- silylated a-SiO2 (OSiMe3: 2.1 nm⁻², OH: 2.1 nm⁻²), etch step (*O)3Si(OH) + HF(g) + HF(g) → (*O)3SiF + HF(g) + H2O(g) (HF replacing OH, with a second HF as the proton's relay), Si site with initial Si-O bond lengths of 1.60, 1.61, 1.62 and 1.65 Å, cleavage of the 1.62 Å bond, 1.45 nm² surface cell: HSE06-D3(BJ)//r2SCAN+rVV10 (remark: one patch of a glass that a learned potential made; one site of one small amorphous model) calculated gap of the thin slab with its surface states (before the step) 6.50 eV, highest occupied level of the slab (before the step, relative to vacuum) -7.68 eV, lowest unoccupied level of the slab (before the step, relative to vacuum) -1.18 eV, calculated gap of the thin slab with its surface states (after the step, with any gaseous product gone) 6.44 eV, highest occupied level of the slab (after the step, with any gaseous product gone, relative to vacuum) -7.52 eV, lowest unoccupied level of the slab (after the step, with any gaseous product gone, relative to vacuum) -1.08 eV